Compound & Space group & System & Functional & Cleaving energy [J/m2] \\
\hline
rhombohedral BiI$_{3}$ & - & two-dimensional (2D) nanosheet, 1-layer & PET-OMAD-S+D3(BJ) (machine-learned potential) & 0.35 \\
vulcanite (CuTe) & Pmmn, no. 59 & two-dimensional (2D) nanosheet, 1-layer & PBE+D3(BJ) & 0.60 \\
3R-MoSe$_{2}$ & R3m, no. 160 & two-dimensional (2D) nanosheet, 1-layer & MACE-MPA-0+D3(BJ) (machine-learned potential) & 0.49 \\
MgSnO$_{2}$I$_{2}$ & Pmm2, no. 25 & two-dimensional (2D) nanosheet, 1-layer & PBE+D3(BJ) & 0.39 \\